formula  space group  system  method  remark  result
low-cristobalite SiO₂(101) (single-silanol coverage: 4.9 nm⁻²)  -  band of the rock of CH3 bonded to N (the 3rd highest in wavenumber of 4 such; one mode per cell) at the reacting site after the step O-H* + SiMe2(NMe2)2 → O-SiMe2(NMe2)* + HNMe2, cell covering 1.6 square nanometres  rev-vdW-DF2  not checked against measurements; the product may have lower forms  out-of-plane IR intensity per cell 7.7 km/mol
Pt thermal ALD on the Pt(111) surface with Pt(acac)2 as the precursor and O₂ as the co-reactant  -  doses: 10 Pa for 2 s then 100 Pa for 10 s, with 5 s purges, acac: acetylacetonate  a mean-field microkinetic model on rev-vdW-DF2 (worse than guessing on published processes)  this model missed its lab check; the model has no sink for the precursor's carbon, so any that stays limits growth; self-limited growth, with solid C favoured  net Pt loading per cycle at T = 200 °C 1.2 atoms/nm²
In-Ga-Zn oxide (amorphous, 5:1:6 metal atomic ratio)  -  In atom (bonded to 5 O; to 6 O without the defect; 3.91 Å from the defect) at interstitial H (charge -1; as a hydroxyl; nearest metals Zn at 2.3 Å, Zn at 2.4 Å, Zn at 2.5 Å, In at 2.5 Å and Zn at 2.8 Å)  LAK on r²SCAN geometries  such values missed their lab check, which had only other elements; a learned potential made the glass; it may ionize in a larger cell; metals trap two of the electrons, and in HSE06 such forms are almost never as stable as charge +1; the sign means little, as η is near 1  ¹¹⁵In quadrupolar coupling constant C_Q 150 MHz
clean AlN(10-10) surface  -  ordered monolayer of the phosphonic acid C10H6F17O3P (R-PO(OH)2 → RPO3H* + H*, R = 1H,1H,2H,2H-perfluorodecyl, H* on a surface anion), molecules packed at 3.24 per nm², 1 to a cell  rev-vdW-DF2  this kind of calculation missed its lab check; such changes were mostly too negative; protons moved, so the layer isn't quite the equation's product  ΔWF upon coating (vacuum-level offset, band bending not included) 2.64 eV
monoclinic ZrO₂  -  scandium substituting for zirconium next to fluorine substituting for oxygen, most stable geometry for each charge state  HSE06  not checked against measurements  ΔEf (q = 0) at a hydrostatic volume change ΔV/V0 = -1.5% -4 meV; ΔEf (q = 0) at a hydrostatic volume change ΔV/V0 = +1.5% 6 meV; formation enthalpy change of the defect in charge state 0 with -2% equibiaxial strain in the (001) plane -32 meV; formation enthalpy change of the defect in charge state 0 with +2% equibiaxial strain in the (001) plane 10 meV; change in defect formation energy at -1% strain under uniaxial stress along [100], charge state 0 6 meV; change in defect formation energy at +1% strain under uniaxial stress along [100], charge state 0 -7 meV
added oxygen atom in amorphous TiB₂  -  avg. over cells, w/o ZPE  r²SCAN  not checked against measurements; the glass itself settled at a saddle, which makes this unsure; an unconverged hop may be higher; a lower path may have been missed; for H in metallic glasses such barriers are mostly above the measured ones; a learned potential made the glass  per-atom permeation barrier with respect to gaseous triplet O₂ -0.26 eV
GaN  -  phosphorus substituting for nitrogen next to lithium substituting for gallium, charge +1, spin 1/2, about C1 symmetry, nucleus: Ga with 4 N at 1.92 to 2.00 Å, 3.03 Å from the atom with the most spin  PBEsol on HSE06 geometries  this charge is never the stable one  ⁶⁹Ga quadrupolar coupling constant CQ 20.1 MHz; N↑ − N↓ in the atom's Voronoi cell 0.003 electrons
Cl-doped MgZnO₂ (Pmc2₁), 6.25% Cl_O, 2.6×10²¹ cm⁻³  -  ordered alloy, periodic array of neutral dopants, site beside 2 Mg and 2 Zn, at the undoped r2SCAN lattice, site symmetry m, no spin-orbit coupling  r²SCAN  not checked against measurements; another form is close in energy, and other methods may prefer it  ΔE on doping of the lowest split VBM level -0.466 eV; VBM spectral weight (lowest split component) 12 %; Ev(doped) − Ev(undoped) for the second-lowest sublevel of the split edge -0.066 eV; VBM spectral weight (second split component from the bottom) 76 %
additional CO on Ir(211) already covered with 7.3 CO/nm²  -  1.09 nm² of surface per periodic cell  RPBE//rev-vdW-DF2  the same calculation in rev-vdW-DF2 missed its lab check on clean surfaces; the layer rearranges into a higher form than its reference, and a lower one may exist; the layer has a lower arrangement that the search missed  adsorption energy, with more negative values meaning stronger binding -1.39 eV; adsorption energy relative to that on the clean surface (positive = destabilized) 0.75 eV
non-crystalline SiCN hydrogenated to 21 at.% H (cell formula Si₄₆N₃₂C₂₆H₂₈)  -  reaction Si-N + H2 → Si-H + H-N of one molecule with one Si-N bond, at one 1.84 Å bond picked for a low product, with the attacked Si bonded to 1 N and 3 C, and the leaving N to 3 Si at angles of 84° and 132° to the bond, before the molecule comes  r²SCAN+rVV10  the glass is a bond-switching model  net atomic charge on the attacked Si (Bader) 2.76 e; Bader charge on the leaving N atom -2.22 e
added boron atom in amorphous Al₆₀Ti₄₀  -  mean of the per-cell values  r²SCAN on a learned potential's geometries  a learned potential made the glass  mean hop length along the easiest endless path 1.9 Å
product complex of the gas-phase protolysis ScCp2Cl + HI → ScCpClI + CpH  -  multiplicity = 1  ωB97X-D3(BJ)  -  Sc-C internuclear distance for the bond broken in going from reactants to products 2.73 Å; scandium-carbon bond order from Mayer analysis for the bond that the reaction breaks 0.68; H-I internuclear distance for the bond broken in going from reactants to products 3.39 Å; hydrogen-iodine bond order from Mayer analysis for the bond that the reaction breaks 0.00; Sc–I distance (bond formed in the reaction) 2.71 Å; Sc-I Mayer bond order (bond formed by the reaction) 0.98
gaseous Cr(C2H4)(CO)5  -  name: pentacarbonyl(ethylene)chromium  ωB97M-V//ωB97X-D3(BJ)  not checked against measurements  EA (adiabatic, anion made up of loosely associated fragments) 0.86 eV; E(neutral) − E(anion) at the optimised anion geometry (weakly bound fragments) 2.27 eV
fourth intermediate in the aqueous cleavage of the Si-O bond of Si(NH2)3-OSiH3 (a cluster model of silicon oxynitride) by HF with H3PO4  -  3 further explicit waters, etchant at 1 mol/L, its parts already together, associative path; at this point: adduct  ωB97M-V/SMD//B3LYP-D4  -  WBI of the Si–O bond to the leaving group 0.60; intrinsic atomic orbital partial charge on the central silicon atom 1.81 e; partial charge on the leaving oxygen from intrinsic atomic orbital analysis -1.03 e; Wiberg bond order of the new Si–F bond 0.49
interstitial-type O defect near the boundary of non-crystalline HfO₂ on non-crystalline In₂O₃  -  2.3 Å from interface 2 in a-In₂O₃, coordinated by 1 In and 1 O in the +2 charge state and by 3 In in the -2 charge state  HSE06  one site in one model; the glass itself may hold the carrier; the defect moves or rebonds away from this site; not converged with the cell's size; its depth differs with its charge; this method missed its lab check  0/-2 CTL referenced to the VBM of amorphous In₂O₃ 1.99 eV; E_CBM(a-In₂O₃) − ε(0/-2) 0.04 eV; 0/-2 CTL referenced to the VBM of amorphous HfO₂ 2.03 eV; E_CBM(a-HfO₂) − ε(0/-2) 3.52 eV
Ga₃AlP₄  #215  zirconium substituting for gallium, atomically ordered alloy  DD-RSH-CAM  -  nearest-neighbor Zr-P distance (charge state +1) 2.50 Å; displacement of Zr from the lattice site in charge state +1 0.03 Å; nearest-neighbor Zr-P distance (charge state 0) 2.52 Å; displacement of Zr from the lattice site in charge state 0 0.02 Å; nearest-neighbor Zr-P distance (charge state -1) 2.52 Å; displacement of Zr from the lattice site in charge state -1 0.02 Å
parallel bilayer of CdI2-type ZnI2 sliding from AbC AbC to AbC BcA stacking  -  stacking order: bottom → top, anions: uppercase  r²SCAN+rVV10  not checked against measurements; rough, as the fitted sliding curve is poor; the shear stress is rough  maximum interlayer shear stress for sliding out of AbC AbC stacking 213 MPa
AlH(CH₃)₂(a) → Al(CH₃)₂(a) + H(a) on Al-terminated RuAl(100) predosed to a coverage of 16.7 O atoms/nm²  -  1.07 nm² of surface per periodic cell  optB88-vdW//rev-vdW-DF2  the same calculation in rev-vdW-DF2 missed its lab check on clean surfaces' barriers; the layer has a lower arrangement that the search missed; the surface itself rearranges; the layer rearranges into a lower form than its reference; only an estimate, as no saddle converged  transition-state energy relative to the gas-phase reactant -2.11 eV
slab model of the monoclinic ZrO₂ (111) surface (P21/c, free-standing, 6 cation layers)  -  Sr-doped at the slab center, 1 Sr on Zr sites and 1 oxygen vacancy per 49 Å², unpassivated  one-shot HSE06 on r²SCAN+rVV10 orbitals and geometries  not checked against measurements; the k-mesh can miss a band edge  ionisation potential referenced to the higher of the two faces' vacuum levels 7.84 eV; ionization energy of the surface with the lower vacuum level 7.53 eV; electron affinity (EA) at the higher-vacuum-level face 2.74 eV; electron affinity (E_vac − EC), lower-E_vac surface 2.43 eV; calculated energy band gap (counting any surface states) 5.10 eV
Ge(100)-(2×1):H, one H per surface dimer atom  -  reaction Ge-H* + SiH(NMe2)3 → Ge-SiH(NMe2)2* + HNMe2 (ligand exchange on a hydrogen-ended surface), cell cross-section 1.28 nm² parallel to the surface  RPBE//r²SCAN+rVV10  not checked against measurements  Ea from the adsorbed state 0.96 eV; ETS − E(separated reactants) 1.41 eV; Eb,rev referenced to the adsorbed products 0.19 eV
hydroxylated monoclinic HfO2(-111), with 2.3 terminal OH and 2.3 bridging OH per nm²  -  reaction O-Si(OEt)3* + H2O → O-Si(OH)(OEt)2* + EtOH (co-reactant's ligand exchange; following O-H* + Si(OEt)4 → O-Si(OEt)3* + EtOH; the grafted Si is bonded to two O of the surface), 1.31 nm² cell  r²SCAN+rVV10  other bonds change too  ΔZPE of reaction (separated reactants → separated products) 0.05 eV
Mg_2 cluster supported on a MoSe₂ monolayer  -  lowest-energy structure lying parallel to the surface  r²SCAN+rVV10  -  d_min(Mg-Mg) in the cluster 3.09 Å; shortest interatomic distance to Se in the surface 2.82 Å; net Bader charge of the cluster 1.40 e; Hirshfeld net spin population N↑ − N↓ of the cluster 0.0 μB; adhesion energy relative to the free cluster frozen in its supported geometry (positive = bound) 1.17 eV
4H-SiC  #186  beryllium substituting for silicon next to beryllium substituting for silicon, most stable geometry for each charge state  r²SCAN  the pair may not be bound; not checked against measurements  minimum principal component of the elastic dipole tensor, charge state -2, Fermi level at the valence band maximum (positive for expansion) -10.6 eV; intermediate principal double-force moment of the defect (elastic dipole, positive = expansive), charge -2, Fermi level at the top of the valence band -0.7 eV; elastic dipole tensor, max. principal value (q = -2, EF at VBM, > 0 for expansion) 7.8 eV
reaction Co(EtCp)* → Co* + (EtCp)* on Co/Si-terminated CoSi2(110)  -  -  RPBE//rev-vdW-DF2  -  energy barrier for the surface reaction from the adsorbed initial state 0.59 eV